First-principles data

Formula & Symmetry & System & Theory & Remark & Result \\
\hline
metallic silver (Ag) & Fm-3m & unsupported 1.19-nm-thick nanosheet with (111) faces, made, 5 atomic layers, 300 K, current along [1-21] & PBEsol on rescaled r2SCAN geometries & not checked against measurements & ballistic conductance per width 13.1 G₀/nm; ballistic conductance per cross-sectional area 0.864 ×10¹⁵ S/m²; ratio to the bulk's ballistic conductance per area 0.976; ratio to the bulk's conductivity (at the same constant relaxation time) 0.955 \\
TiSi2 & Fddd & free-standing 1.07 nm thick (001) film, with a the shortest axis and c the longest, 5 atomic layers, with 5.1 F atoms/nm² adsorbed in an ordered layer on the top face, 300 K, current along [1-10] & DFT (r2SCAN) & not checked against measurements & ballistic conductance per width (Fermi level shifted by -0.2 eV) 5.39 G₀/nm; ballistic conductance per width (Fermi level shifted by -0.1 eV) 4.62 G₀/nm; ballistic conductance per width (Fermi level shifted by +0.1 eV) 4.70 G₀/nm; ballistic conductance per width (Fermi level shifted by +0.2 eV) 5.77 G₀/nm \\
Mo & Im-3m & free-standing 2.28 nm thick (111) film, 25 atomic layers, 300 K, current along [10-1] & DFT (r2SCAN) & not checked against measurements & ballistic conductance per width 14.1 G₀/nm; ballistic conductance per cross-sectional area 0.479 ×10¹⁵ S/m²; ratio to the bulk's ballistic conductance per area 0.416; ratio to the bulk's conductivity (at the same constant relaxation time) 0.162 \\
nickel monoaluminide (NiAl) & Pm-3m & unsupported 1.29-nm-thick nanosheet with (100) faces, made, 9 atomic layers, both faces Al-terminated, 300 K, current along [010] & PBEsol on rescaled r2SCAN geometries & not checked against measurements & ballistic conductance per width 15.9 G₀/nm; ballistic conductance per cross-sectional area 0.957 ×10¹⁵ S/m²; ratio to the bulk's ballistic conductance per area 0.962; ratio to the bulk's conductivity (at the same constant relaxation time) 0.942 \\
dipalladium silicide (Pd2Si) & P-62m & unsupported 1.12-nm-thick nanosheet with (10-10) faces, made, 14 atomic layers, both faces Pd-terminated and cut 0.34 Å above the next Si layer, 300 K, current along [0001] & DFT (r2SCAN) & not checked against measurements & ballistic conductance per width (Fermi level shifted by -0.2 eV) 5.41 G₀/nm; ballistic conductance per width (Fermi level shifted by -0.1 eV) 4.46 G₀/nm; ballistic conductance per width (Fermi level shifted by +0.1 eV) 5.88 G₀/nm; ballistic conductance per width (Fermi level shifted by +0.2 eV) 5.71 G₀/nm \\
Ru & P63/mmc & free-standing 1.71 nm thick (0001) film, 8 atomic layers, 300 K, current along [1-100] & DFT (r2SCAN) & not checked against measurements & ballistic conductance per width (Fermi level shifted by -0.2 eV) 34.1 G₀/nm; ballistic conductance per width (Fermi level shifted by -0.1 eV) 33.4 G₀/nm; ballistic conductance per width (Fermi level shifted by +0.1 eV) 33.1 G₀/nm; ballistic conductance per width (Fermi level shifted by +0.2 eV) 34.2 G₀/nm \\
molybdenum monophosphide (MoP) & P-6m2 & unsupported 1.75-nm-thick nanosheet with (0001) faces, made, 11 atomic layers, both faces Mo-terminated, with 5.5 O atoms/nm² adsorbed in an ordered layer on the top face, 300 K, current along [11-20] & PBEsol on rescaled r2SCAN geometries & not checked against measurements & ballistic conductance per width (Fermi level shifted by -0.2 eV) 12.0 G₀/nm; ballistic conductance per width (Fermi level shifted by -0.1 eV) 11.6 G₀/nm; ballistic conductance per width (Fermi level shifted by +0.1 eV) 11.6 G₀/nm; ballistic conductance per width (Fermi level shifted by +0.2 eV) 11.4 G₀/nm \\
niobium monoarsenide (NbAs) & I4_1md & unsupported 0.59-nm-thick nanosheet with (001) faces, made, 4 atomic layers, unlike faces with the top one Nb-terminated, 300 K, current along the less conductive in-plane <100> axis & RPBE on rescaled r2SCAN geometries & not checked against measurements & ballistic conductance per width 2.76 G₀/nm; ballistic conductance per cross-sectional area 0.360 ×10¹⁵ S/m²; ratio to the bulk's ballistic conductance per area 6.73; ratio to the bulk's conductivity (at the same constant relaxation time) 3.91; share of the ballistic conductance in the majority spin channel 55 % \\
aluminium (Al) & Fm-3m & unsupported 0.71-nm-thick nanosheet with (110) faces, made, 5 atomic layers, 300 K, current along [001] & RPBE on rescaled r2SCAN geometries & not checked against measurements & ballistic conductance per width (Fermi level shifted by -0.2 eV) 8.93 G₀/nm; ballistic conductance per width (Fermi level shifted by -0.1 eV) 8.84 G₀/nm; ballistic conductance per width (Fermi level shifted by +0.1 eV) 9.53 G₀/nm; ballistic conductance per width (Fermi level shifted by +0.2 eV) 10.1 G₀/nm \\
Al3Sc & Pm-3m & free-standing 3.07 nm thick (111) film, 13 atomic layers, with 3.5 H atoms/nm² adsorbed in an ordered layer on the top face, 300 K, current along [10-1] & DFT (r2SCAN) & not checked against measurements & ballistic conductance per width 14.7 G₀/nm; ballistic conductance per cross-sectional area 0.372 ×10¹⁵ S/m²; ratio to the bulk's ballistic conductance per area 0.651; ratio to the bulk's conductivity (at the same constant relaxation time) 0.460; ratio to the clean film's ballistic conductance (along the same crystal direction) 0.987 \\
elemental rhodium (Rh) & Fm-3m & unsupported 1.32-nm-thick nanosheet with (111) faces, made, 6 atomic layers, 300 K, current along [1-21] & PBEsol on rescaled r2SCAN geometries & not checked against measurements; functionals differ widely on its moments & ballistic conductance per width (Fermi level shifted by -0.2 eV) 34.2 G₀/nm; ballistic conductance per width (Fermi level shifted by -0.1 eV) 33.6 G₀/nm; ballistic conductance per width (Fermi level shifted by +0.1 eV) 29.9 G₀/nm; ballistic conductance per width (Fermi level shifted by +0.2 eV) 29.8 G₀/nm \\
cobalt metal (Co) & P6_3/mmc & unsupported 2.97-nm-thick nanosheet with (0001) faces, made, 15 atomic layers, 300 K, current along [11-20] & DFT-PBEsol & not checked against measurements & ballistic conductance per width 43.8 G₀/nm; ballistic conductance per cross-sectional area 1.14 ×10¹⁵ S/m²; ratio to the bulk's ballistic conductance per area 1.02; ratio to the bulk's conductivity (at the same constant relaxation time) 1.02; share of the ballistic conductance in the majority spin channel 43 % \\
tantalum(III) nitride (TaN) & P-6m2 & unsupported 1.01-nm-thick nanosheet with (0001) faces, made, 7 atomic layers, both faces Ta-terminated, 300 K, current along [11-20] & PBEsol on rescaled r2SCAN geometries & not checked against measurements; functionals differ widely on its moments & ballistic conductance per width 8.63 G₀/nm; ballistic conductance per cross-sectional area 0.665 ×10¹⁵ S/m²; ratio to the bulk's ballistic conductance per area 14.3; ratio to the bulk's conductivity (at the same constant relaxation time) 13.3 \\
CuAl2 & I4/mcm & free-standing 2.26 nm thick (110) film, 21 atomic layers, both faces Al-terminated and cut 1.35 Å above the next Al layer, 300 K, current along [001] & DFT (r2SCAN) & not checked against measurements & ballistic conductance per width (Fermi level shifted by -0.2 eV) 23.3 G₀/nm; ballistic conductance per width (Fermi level shifted by -0.1 eV) 23.9 G₀/nm; ballistic conductance per width (Fermi level shifted by +0.1 eV) 23.8 G₀/nm; ballistic conductance per width (Fermi level shifted by +0.2 eV) 24.4 G₀/nm \\
copper (Cu) & Fm-3m & unsupported 0.76-nm-thick nanosheet with (110) faces, made, 6 atomic layers, with 5.5 N atoms/nm² adsorbed in an ordered layer on the top face, 300 K, current along [001] & RPBE on rescaled r2SCAN geometries & not checked against measurements & ballistic conductance per width 4.57 G₀/nm; ballistic conductance per cross-sectional area 0.454 ×10¹⁵ S/m²; ratio to the bulk's ballistic conductance per area 0.432; ratio to the bulk's conductivity (at the same constant relaxation time) 0.294; ratio to the clean film's ballistic conductance (along the same crystal direction) 0.464 \\
ruthenium monoaluminide (RuAl) & Pm-3m & unsupported 0.63-nm-thick nanosheet with (110) faces, made, 3 atomic layers, with 7.9 O atoms/nm² adsorbed in an ordered layer on the top face, 300 K, current along [1-10] & DFT (r2SCAN) & not checked against measurements; magnetic here, unlike the bulk, perhaps spuriously; functionals differ widely on its moments & ballistic conductance per width (Fermi level shifted by -0.2 eV) 5.46 G₀/nm; ballistic conductance per width (Fermi level shifted by -0.1 eV) 5.36 G₀/nm; ballistic conductance per width (Fermi level shifted by +0.1 eV) 5.43 G₀/nm; ballistic conductance per width (Fermi level shifted by +0.2 eV) 5.08 G₀/nm \\